Calculated properties

the formation of GaH$_3$⁻ and neutral GaH$_3$ by DEA to gaseous [GaH$_3$]2 was studied in r2SCAN-D4//ωB97X-D3(BJ) (remark: not checked against measurements), where its thermochemical reaction threshold ΔE(0 K) equals 0.73 eV.
Within ωB97M-V//ωB97X-D3(BJ), O-atom loss on electron ionization of gaseous MoO$_2$S (products: MoOS⁺ + O + 2 e⁻) (remark: not checked against measurements) is found to have a thermochemical reaction threshold ΔE(0 K) of 13.95 eV.
the gas-phase dissociative ionization e⁻ + WO2H → WO2 + H⁺ + 2 e⁻ was studied in CCSD(T)//ωB97X-D3(BJ) (remark: not checked against measurements; some of this molecule's thresholds have a large triples correction), where its thermochemical reaction threshold ΔE(0 K) equals 16.84 eV.
Within B2GP-PLYP-D3(BJ)//ωB97X-D3(BJ), the gas-phase dissociative ionization e⁻ + GeH2(iPr) → GeH2 + iPr⁺ + 2 e⁻ (remark: not checked against measurements) is found to have a thermochemical reaction threshold ΔE(0 K) of 9.24 eV.
the gas-phase ion-pair formation e⁻ + GeMe3(CH2tBu) → GeMe3⁻ + CH2tBu⁺ (rearranged) + e⁻ was studied in B2GP-PLYP-D3(BJ)//ωB97X-D3(BJ) (remark: not checked against measurements), where its thermochemical reaction threshold ΔE(0 K) equals 8.60 eV.
Within B2GP-PLYP-D3(BJ)//ωB97X-D3(BJ), dissociative electron attachment to gas-phase SiH$_2$(OSiH$_3$) yielding H⁻ and SiH(OSiH$_3$) (remark: not checked against measurements) is found to have a thermochemical reaction threshold ΔE(0 K) of 1.93 eV.
the gas-phase dissociative ionization e⁻ + HfCl(NMe2)2 → HfCl(NMe2) + NMe2⁺ + 2 e⁻ was studied in B2GP-PLYP-D3(BJ)//ωB97X-D3(BJ) (remark: not checked against measurements; the spin-orbit correction may lower a closed shell slightly too much; a ground state's spin is unsure; the ion is taken intact, though it has a lower isomer), where its thermochemical reaction threshold ΔE(0 K) equals 12.75 eV.
Within CCSD(T)//ωB97X-D3(BJ), the ionizing electron–Ag(CO) collision yielding CO⁺ + Ag + 2e in the gas phase (remark: not checked against measurements) is found to have a thermochemical reaction threshold ΔE(0 K) of 14.01 eV.
the gas-phase ion-pair formation e⁻ + MoCl2(NH2) → MoCl2⁺ + NH2⁻ + e⁻ was studied in CCSD(T)//ωB97X-D3(BJ) (remark: not checked against measurements), where its thermochemical reaction threshold ΔE(0 K) equals 11.59 eV.
Within PBE0-D3(BJ)//ωB97X-D3(BJ), dissociative electron attachment to gas-phase IrF$_2$Cl$_2$ yielding F⁻ and IrFCl$_2$ (remark: not checked against measurements) is found to have a thermochemical reaction threshold ΔE(0 K) of 0.15 eV.
the gas-phase dissociative electron attachment e⁻ + GeCp(OH) → Ge(OH)⁻ + Cp was studied in ωB97M-V//ωB97X-D3(BJ) (remark: not checked against measurements), where its thermochemical reaction threshold ΔE(0 K) equals 2.24 eV.
Within B2GP-PLYP-D3(BJ)//ωB97X-D3(BJ), the process TiF$_2$Cl(g) + e⁻ → TiF$_2$(g) + Cl⁺(g) + 2e⁻ (remark: not checked against measurements) is found to have a thermochemical reaction threshold ΔE(0 K) of 17.65 eV.
Within B2GP-PLYP-D3(BJ)//ωB97X-D3(BJ), the gas-phase dissociative ionization e⁻ + CF2ClI → CFClI + F⁺ + 2 e⁻ (remark: this method's mean absolute error is over its lab check's limit) is found to have a thermochemical reaction threshold ΔE(0 K) of 22.06 eV.
Within PBE0-D3(BJ)//ωB97X-D3(BJ), the gas-phase ion-pair formation e⁻ + ZrCl3(NEtMe) → ZrCl3⁻ + NEtMe⁺ (rearranged) + e⁻ (remark: not checked against measurements; a ground state's spin is unsure) is found to have a thermochemical reaction threshold ΔE(0 K) of 7.77 eV.
Within CCSD(T)//ωB97X-D3(BJ), the gas-phase dissociative ionization e⁻ + TaOCl → TaO⁺ + Cl + 2 e⁻ (remark: not checked against measurements; a ground state's spin is unsure; lacks the spin-orbit correction) is found to have a thermochemical reaction threshold ΔE(0 K) of 12.34 eV.
the gas-phase dissociative ionization e⁻ + SeCl(OEt) → SeCl⁺ + OEt + 2 e⁻ was studied in B2GP-PLYP-D3(BJ)//ωB97X-D3(BJ) (remark: not checked against measurements; a structure keeps a stray imaginary mode), where its thermochemical reaction threshold ΔE(0 K) equals 11.62 eV.
the gas-phase dissociative ionization e⁻ + BH(NHMe)2 → BH(NHMe)⁺ + NHMe + 2 e⁻ was studied in B2GP-PLYP-D3(BJ)//ωB97X-D3(BJ) (remark: not checked against measurements), where its thermochemical reaction threshold ΔE(0 K) equals 11.77 eV.
the gas-phase dissociative ionization e⁻ + MoOClBr → MoClBr⁺ + O + 2 e⁻ was studied in CCSD(T)//ωB97X-D3(BJ) (remark: not checked against measurements; some of this molecule's thresholds have a large triples correction), where its thermochemical reaction threshold ΔE(0 K) equals 15.30 eV.
Within CCSD(T)//ωB97X-D3(BJ), the gas-phase ion-pair formation e⁻ + GeHMe2 → GeMe2⁺ + H⁻ + e⁻ (remark: not checked against measurements) is found to have a thermochemical reaction threshold ΔE(0 K) of 9.53 eV.
Within PBE0-D3(BJ)//ωB97X-D3(BJ), the gas-phase ion-pair formation e⁻ + Co(iPr-amd) → Co⁻ + iPr-amd⁺ (rearranged) + e⁻ (iPr-amd: N,N'-diisopropylacetamidinato) (remark: not checked against measurements) is found to have a thermochemical reaction threshold ΔE(0 K) of 7.71 eV.
dissociative electron attachment to gas-phase HfOI yielding I⁻ and HfO was studied in CCSD(T)//ωB97X-D3(BJ) (remark: not checked against measurements), where its thermochemical reaction threshold ΔE(0 K) equals -0.32 eV.
the gas-phase dissociative ionization e⁻ + Ta(NtBu)Br3 → Ta(NtBu)Br2 + Br⁺ + 2 e⁻ was studied in PBE0-D3(BJ)//ωB97X-D3(BJ) (remark: not checked against measurements), where its thermochemical reaction threshold ΔE(0 K) equals 16.01 eV.
Within ωB97M-V//ωB97X-D3(BJ), the gas-phase ion-pair formation e⁻ + TaCl4(OSiMe3) → TaCl3(OSiMe3)⁺ + Cl⁻ + e⁻ (remark: not checked against measurements) is found to have a thermochemical reaction threshold ΔE(0 K) of 6.55 eV.
the gas-phase dissociative electron attachment e⁻ + CHBrI → CHBr + I⁻ was studied in B2GP-PLYP-D3(BJ)//ωB97X-D3(BJ) (remark: not checked against measurements; a ground state's spin is unsure), where its thermochemical reaction threshold ΔE(0 K) equals -0.44 eV.